Calculations on an In atom (bonded to 5 O; 3.57 Å from the defect) at interstitial H (charge +1; as a hydroxyl; nearest metals In at 2.5 Å, In at 2.6 Å, In at 2.6 Å, In at 2.8 Å and In at 3.1 Å) in amorphous In-Ga-Zn-O (In:Ga:Zn = 10:1:1) with r²SCAN (remark: such values missed their lab check, which had only other elements; a learned potential made the glass; includes a lasting rearrangement of the glass) yield an indium-115 quadrupolar coupling C_Q of 175 MHz and an asymmetry parameter η of the electric field gradient tensor of 0.69.
With r²SCAN, we obtain for an In atom (bonded to 5 O; 3.60 Å from the defect) at interstitial H (charge -1; as a hydroxyl; nearest metals Zn at 2.5 Å, Zn at 2.6 Å, Ga at 2.6 Å, Zn at 2.7 Å and Zn at 3.0 Å) in amorphous In-Ga-Zn oxide (In:Ga:Zn = 5:1:6) (remark: such values missed their lab check, which had only other elements; a learned potential made the glass; it may ionize in a larger cell; metals trap two of the electrons, and in HSE06 such forms are almost never as stable as charge +1; includes a lasting rearrangement of the glass) an indium-115 quadrupolar coupling C_Q of 339 MHz and an asymmetry parameter η of the electric field gradient tensor of 0.89.